formula, system, theory, remark, "EB(C 1s) (adsorbate-free surface E_vac = 0, calibrated to one experimental line) [eV]"
bare m-HfO2(001) surface, "C atom (in C4H13N2Si; bonded to 3 H and N; one of 4 alike) of reacted SiH(NMe2)3 (split into C4H13N2Si (on Hf and O) and C2H6N (on Hf)), surface coverage 0.95 nm⁻²", r²SCAN ΔSCF on r²SCAN+rVV10 geometries, "its lab check passed, but had no case like this; the surface is metastable, as it has a lower form; other products may be lower", 291.31
"dried amorphous SiO2, with strained, exposed Si and 1.4 free OH per nm²", "C atom (bonded to H, 2 C and Hf; one of 10 alike) of intact adsorbed HfCp2Cl2, coverage 0.69 per nm²", HSE06 ΔSCF on r²SCAN+rVV10 geometries, "its lab check passed, but had no case like this; one small patch, and a learned potential made the glass; the surface is metastable, as it has a lower form", 291.21